Within DFT (r2SCAN), a Zn atom (bonded to 4 O; 3.68 Å from the defect) at interstitial H (charge -1; as H on metal; nearest metals In at 1.8 Å, In at 2.8 Å, Ga at 3.0 Å, Zn at 3.2 Å and In at 3.3 Å) in amorphous InGaZnO4 of low density (5.24 g/cm³) (remark: such values missed their lab check; a learned potential made the glass; usually not the lowest form at this charge; includes a lasting rearrangement of the glass) is found to have a ⁶⁷Zn NMR quadrupolar coupling parameter C_Q of -19.0 MHz and a ηQ of 0.63.